## Sc<sub>2</sub>InSe in R-3m, #166, -3% strain applied along the [11-20] axis
GGA-PBEsol results
density of electronic states g(E) within roughly 0.2 eV on either side of the Fermi level: 0.535 states/eV per atom
Fermi-surface average of v<sub>F</sub>: 3.979 10⁵ m/s
ΔE vs. the undeformed cell: 4.740 meV/atom
uniaxial normal stress (compression negative): -2.413 GPa

## Ag<sub>2</sub>CuIn<sub>2</sub> in C2/m, #12, ε<sub>biax</sub> = -1.5% in the (010) plane
r²SCAN results
density of electronic states g(E) within roughly 0.2 eV on either side of the Fermi level: 0.264 states/eV per atom
ΔE vs. the undeformed cell: 3.616 meV/atom
mean in-plane normal stress in the tension-positive convention: -2.078 GPa

## HfAuGeSi in P4/nmm, #129
GGA-PBEsol results
density of electronic states g(E) within roughly 0.2 eV on either side of the Fermi level: 0.410 states/eV per atom

## WFeCo<sub>4</sub>Al<sub>2</sub> in R-3m, #166
GGA-PBEsol results
remark: doubtful: two programs disagree under PBEsol
density of electronic states g(E) within roughly 0.2 eV on either side of the Fermi level: 0.877 states/eV per atom

## D019 Fe<sub>3</sub>Ga, under uniaxial strain of +2% in the [0001] direction, other dimensions fixed
GGA-PBEsol results
density of electronic states g(E) within roughly 0.2 eV on either side of the Fermi level: 0.699 states/eV per atom
spin polarization near E<sub>F</sub>: -7.80 %
maximum site-projected spin moment: 2.206 Bohr magnetons
magneto-crystalline anisotropy energy per atom (positive values indicate an easy axis): -0.140 meV/atom
magnetocrystalline anisotropy energy per unit volume (positive values favor an easy axis): -1.907 MJ/m³
m<sub>L</sub> (most magnetic element): 0.054 Bohr magnetons
experiment: unstrained Fe3Ga (Fm-3m): ordered moment 1.5 μB (for Fe, 298 K, site A)

## Al<sub>3</sub>SbSeS<sub>2</sub> in Cm, #8, lattice parameters set to Al<sub>3</sub>AsSeS<sub>2</sub> values
rev-vdW-DF2 results
density of electronic states g(E) within roughly 0.2 eV on either side of the Fermi level: 0.433 states/eV per atom

## ScMoFe in Imma, #74
r²SCAN results
density of electronic states g(E) within roughly 0.2 eV on either side of the Fermi level: 0.705 states/eV per atom
spin polarization near E<sub>F</sub>: 8.73 %
maximum site-projected spin moment: 1.796 Bohr magnetons

## MnPtCo4 in Cmmm
r²SCAN results
density of electronic states g(E) within roughly 0.2 eV on either side of the Fermi level: 0.683 states/eV per atom
spin polarization near E<sub>F</sub>: -50.32 %
maximum site-projected spin moment: 3.702 Bohr magnetons

## MoFe3 in Pm-3m
MS-B86bl results
density of electronic states g(E) within roughly 0.2 eV on either side of the Fermi level: 0.663 states/eV per atom
Fermi-surface average of v<sub>F</sub>: 4.061 10⁵ m/s
spin polarization near E<sub>F</sub>: -30.97 %
maximum site-projected spin moment: 0.830 Bohr magnetons

## WGe<sub>4</sub>C<sub>5</sub> in R3m, #160, lattice parameters set to WSi<sub>4</sub>C<sub>5</sub> values
r²SCAN results
density of electronic states g(E) within roughly 0.2 eV on either side of the Fermi level: 0.127 states/eV per atom

## HfFeNi6 in P4/mmm
GGA-PBEsol results
density of electronic states g(E) within roughly 0.2 eV on either side of the Fermi level: 0.558 states/eV per atom
spin polarization near E<sub>F</sub>: -37.06 %
maximum site-projected spin moment: 3.022 Bohr magnetons

## 2H-NbS<sub>2</sub> in P6<sub>3</sub>/mmc, #194, starting from the 2H polytype with trigonal prismatic coordination
r²SCAN results
density of electronic states g(E) within roughly 0.2 eV on either side of the Fermi level: 0.892 states/eV per atom